Calculated properties

1. one Ta atom on substrate-free monolayer 1H-MoSe2 with a Mo-centred vacancy including three of its first-shell Se atoms (cut from the top face): rev-vdW-DF2 on r²SCAN+rVV10 geometries (remark: not checked against measurements; a trap on the path costs more to leave; leaving the opening costs more) activation energy for passing through the sheet from above, starting from the landing site 0.85 eV, crossing barrier from the lower face to the upper face, with the landed adatom as initial state 1.19 eV
2. hydroxylated monoclinic HfO2(001) surface (7.6 bridging OH/nm²), surface Hf atom (bonded to 6 O, and to Cl of the adsorbate; 1.1 Å below the adsorbate-free surface's top heavy atom; Hf-O 2.04 to 2.22 Å, Hf-adsorbate Cl 2.73 Å) beside intact adsorbed SiCl4, surface coverage 0.95 nm⁻²: HSE06 ΔSCF on r²SCAN+rVV10 geometries (remark: its lab check passed, but had no case like this; its calibration, in a metal, may not carry over; less sure for a transition metal in a compound) binding energy Eb of the hafnium 4f7/2 level with respect to the vacuum level of the surface without adsorbates (calibrated to one measured line) 21.91 eV
3. Si(100)-(2×1), with one Cl on each dimer atom, etch step (*Si)2(*SiCl)SiCl + ClF(g) → (*Si)2SiClF + *SiCl2 (ClF breaking the Si-Si dimer bond), 1.18 nm² cell: RPBE//r²SCAN+rVV10 (remark: r2SCAN+rVV10 missed its lab check on barriers; a lower path may exist; for an etchant aimed at that atom, though a free one may go elsewhere; the molecule's second half may instead land elsewhere or escape) Ea,rev 3.41 eV
4. rutile GeO2, technetium-for-germanium substitution (Tc_{Ge}), charge +2, spin 1/2, about D2h symmetry, nucleus: O with 3 Ge at 1.87 to 1.92 Å, 4.4 Å from the atom with the most spin, mean of 8 alike: r²SCAN on HSE06 geometries ¹⁷O nuclear quadrupole coupling e²Qq/h 7.71 MHz, net spin within the atom's Voronoi cell 0.002 electrons
5. 3C-SiC (space group F-43m), silicon interstitial (Si_{i}), 3C polytype, charge +3, spin 1/2, about C3v symmetry, nucleus: Si with 4 C at 1.81 to 2.01 Å and 1 Si at 2.40 Å, 2.4 Å from the atom with the most spin, mean of 3 alike: PBEsol on HSE06 geometries (remark: the cell is far too small for this state) net spin within the atom's Voronoi cell 0.024 electrons
6. In-Zn-O in the amorphous phase (In:Zn at. ratio 1:1), H on metal at an O vacancy holding two H (charge 0): DFT (r2SCAN) (remark: such values missed their lab check, which had only other elements; a learned potential made the glass; some sites aren't minima in HSE06; some sites include a lasting rearrangement of the glass) ²H nuclear quadrupole coupling constant C_Q (mean absolute value, 14 sites) 0.057 MHz, minimum magnitude of the ²H quadrupolar coupling constant C_Q over 14 sites 0.037 MHz, ²H C_Q magnitude (max. of 14 sites) 0.091 MHz, ²H NQCC (C_Q) magnitude scatter (1σ, N = 14 sites) 0.014 MHz, average of abs(C_Q) for hydrogen-2 over the 5 sites where it is bound to 2 In 0.063 MHz, average of abs(C_Q) for hydrogen-2 over the 3 sites where it is bound to 3 In 0.049 MHz
7. RuSi (space group Pm-3m), bromine trapped by the ruthenium vacancy, Br with 8 Si and 4 Ru neighbors: DFT (r2SCAN) lowest of the three local vibrational mode energies of Br (host atoms fixed) 17 meV, second-lowest of the three local vibrational mode energies of Br (host atoms fixed) 18 meV, highest vibrational mode energy ħω of Br (host atoms fixed) 20 meV
8. C (space group Fd-3m), defect pair of a hydrogen interstitial defect and beryllium on a lattice site (H_{i}–Be_{C}), net magnetization 1 μB (q = 0), 0 μB (q = -1): HISS (remark: this method missed its lab check) E(0/-) - E_VBM 1.04 eV, E_CBM - E(0/-) 4.98 eV
9. gaseous Cr(C7H5F3)(C7H5N) (C7H5F3 has SMILES FC(F)(F)c1ccccc1, C7H5N has SMILES N#Cc1ccccc1), from the crystal with space group P21/c, 4 formula units per primitive cell: r²SCAN on an unrelaxed geometry taken from a crystal energy gap E(S = 1) − E(S = 0) 138 kJ/mol, energy gap E(S = 2) − E(S = 0) 354 kJ/mol
10. reaction Al(CH3CH(CH2)CH3)I2* → AlI2* + CH3CH(CH2)CH3* on Al/Cu-terminated η2-CuAl(001) (axes b < c < a): r²SCAN+rVV10//rev-vdW-DF2 (remark: the same calculation in rev-vdW-DF2 missed its lab check) activation energy from the adsorbed reactant 0.63 eV, transition-state energy relative to the gas-phase reactant -1.94 eV
11. BAs (F-43m) with 3.12% of the B atoms replaced by Zn (1.1×10²¹ cm⁻³), periodic array of neutral dopants, at the undoped r2SCAN lattice, no spin-orbit coupling: DFT (r2SCAN) (remark: not checked against measurements) number of free holes per dopant atom 1
12. (101) face of α-cristobalite (SiO2) bearing 4.9 single silanols (≡Si–OH) per square nanometre, reaction O-WF4(OH)* + H2O → O-WF3(OH)2* + HF (co-reactant's ligand exchange; following O-H* + WF6 → O-WF5* + HF and then O-WF5* + H2O → O-WF4(OH)* + HF; the grafted W is bonded to one O of the surface), computational cell spanning 1.63 nm^2: transition-state theory on RPBE//r²SCAN+rVV10 (remark: r2SCAN+rVV10 missed its lab check on barriers) base-10 logarithm of the forward reaction rate constant (s⁻¹) from the adsorbed complex at 300 °C 1.3, base-10 logarithm of the forward reaction rate constant (s⁻¹) from the adsorbed complex at 400 °C 3.0
13. alpha-Al2O3, defect pair of a copper interstitial defect and a magnesium-for-aluminum substitution (Cu_{i}–Mg_{Al}), charge -1, spin 1/2, about C3 symmetry, nucleus: O with 3 Al at 1.79 to 1.88 Å and 1 Cu at 2.14 Å, 2.38 Å from the atom with the most spin, mean of 3 alike: DD-PBE0 on HSE06 geometries (remark: this charge is never the stable one) ¹⁷O A_iso -175 MHz, anisotropic part b of the ¹⁷O hyperfine interaction (A∥ = a_iso + 2b) -15.6 MHz, net spin within the atom's Voronoi cell 0.109 electrons
14. one HF molecule on free-standing monolayer h-BN with a triangular 16-atom hole (ten B and six N) whose 12 rim atoms are replaced by O, relaxed defect has out-of-plane asymmetry, one face labeled upper, at the transition state for passing through it: HSE06-D3(BJ) on r²SCAN+rVV10 geometries calculated occupied–unoccupied gap at the Brillouin-zone centre (112-atom periodic sheet) 6.04 eV
15. bare Ru(0001), band of the C-H stretch of CH3 bonded to N (the highest in wavenumber of 4 such; 2 modes per cell) at the reacting site after the step Ti(NMe2)4 → Ti(NMe2)3* + NMe2*, 1.0 nm² cell: r²SCAN+rVV10 (remark: not checked against measurements; the product may have lower forms) IR intensity per cell with the field normal to the surface 1.1 km/mol
16. thermal ALD of Rh on Rh(100) using CpRh(butadiene) followed by O2 and then H2, doses: 10 Pa for 2 s then 100 Pa for 10 s then 100 Pa for 10 s, with 5 s purges: a mean-field microkinetic model on optB88-vdW//rev-vdW-DF2 (worse than guessing on published processes) (remark: this model missed its lab check; the precursor already loosens a ligand as it lands; the model has no sink for the precursor's carbon, so any that stays limits growth; saturation is unsure, as dense layers rebuild the surface; self-limited growth) net Rh GPC at 200 °C 3.3 atoms/nm², net Rh GPC at 300 °C 2.2 atoms/nm², net Rh GPC at 400 °C 1.8 atoms/nm²
17. product complex of the gas-phase silylation Mo(CH2CHCH2)Cp(CO)2 + SiH2Cl2 → Mo(SiHCl2)Cp(CO)2 + CH3CHCH2, multiplicity = 1: r²SCAN-D4//ωB97X-D3(BJ) (remark: not checked against measurements) ΔH(298 K) relative to separated reactants -66.2 kJ/mol
18. hydroxylated monoclinic ZrO2(-111) with 4.5 bridging OH per nm², ordered monolayer of the silanetriol C8H20O3Si (O-H* + R-Si(OH)3 → O-Si(OH)2R* + H2O, R = octyl), 2.25 × 10¹⁴ molecules/cm², 1 per cell: r²SCAN+rVV10 on rev-vdW-DF2 geometries (remark: this kind of calculation missed its lab check; such changes were mostly too negative; the silanes aren't cross-linked; protons moved, so the layer isn't quite the equation's product; includes a rearrangement of the surface) coating-induced work function change Δφ from the vacuum level shift under flat-band conditions -0.58 eV
19. polar orthorhombic (Pca21) ZrO2 with La on 3.12% of the cation sites and H on 1.56% of the anion sites, zero pressure, single Zr31LaO63H SQS realization, uniform (no nucleation or domain walls) switching through the tetragonal phase: HSE06 on r²SCAN+rVV10 geometries (remark: not checked against measurements) activation barrier for ferroelectric switching 42.4 meV per formula unit
20. beta-Si3N4 (space group P63/m), defect pair of a phosphorus-for-silicon substitution and a germanium-for-silicon substitution (P_{Si}–Ge_{Si}), charge 0, spin 1/2, about C1 symmetry, nucleus: Ge with 4 N at 1.86 to 2.02 Å, part of the defect and with the most spin: hybrid DFT (HSE06) (remark: this charge is never the stable one; the isotropic part lacks core polarization) principal HFCC A(⁷³Ge), smallest in magnitude -664 MHz, ⁷³Ge hyperfine principal value A2 (ordered by magnitude) -667 MHz, largest-magnitude principal value of the ⁷³Ge hyperfine tensor -701 MHz
21. zinc and silicon co-doped GaN, hexagonal BN-like polymorph with planarity enforced, 8.33% and 8.33% of cation sites respectively, in-plane lattice fixed to that of wurtzite (0001) at +2% biaxial strain, one Ga40Zn4Si4N48 special quasirandom structure: HSE06 on r²SCAN+rVV10 geometries (remark: this method missed its lab check) calculated band gap (counting any defect levels) 2.82 eV
22. a-InGaZnO (In:Ga:Zn = 1:3:2), O atom (neighbours Ga at 1.85 Å (which has 4 O), Zn at 1.90 Å (4 O), Zn at 1.91 Å (4 O)), defect-free, melt-quenched sample 6, broadened by 1 eV, energy scale aligned to the experimental peak of ZnO: r²SCAN with half a core hole (remark: not checked against measurements; a learned potential made the glass) O K-edge XAS peak cross-section (1st of 5 peaks) 1.39 Mb, peak absorption cross section at the oxygen K edge (2nd peak out of 5) 0.95 Mb, O K-edge XANES peak cross-section (peak 3 of 5) 0.50 Mb, absolute height of the 4th of 5 oxygen K-edge XAS peaks 0.54 Mb, absolute height of the 5th of 5 oxygen K-edge XAS peaks 0.52 Mb
23. Re (space group P63/mmc), Cr on Re's site at the I2 stacking fault on (0001): DFT (r2SCAN) chromium Bader net charge at the nearest site to the fault plane 0.74 e, nearest-neighbor distance of Cr on the site nearest the fault plane 2.715 Å, Bader charge of Cr far from the fault 0.75 e, nearest-neighbor distance of Cr far from the fault 2.728 Å, relaxation volume at a bulk-like site far from the fault plane -1.4 Å^3
24. Cu (space group Fm-3m), Zn-F complex formed by replacing two Cu atoms with one Zn and one F, 108-site supercell, pair separation 2.35 Å, lattice-site separation 2.53 Å, 3 common host neighbors: PBEsol on rescaled r²SCAN geometries (remark: the same calculation in r2SCAN missed its lab check on indium's pairs in Cu and Ag) Eb (positive if bound) 0.099 eV